Simulation summary

substitutional C on an O site near the amorphous SiO2/amorphous InGaZnO4 interface, a-SiO2 side of interface 1, d = 1.2 Å / HISS (remark: one site in one model; includes a wider rearrangement of the stack; an unsure charge correction; the same calculation in HSE06 missed its lab check) / transition level above valence band of amorphous InGaZnO4 (+4/+2): 3.12 eV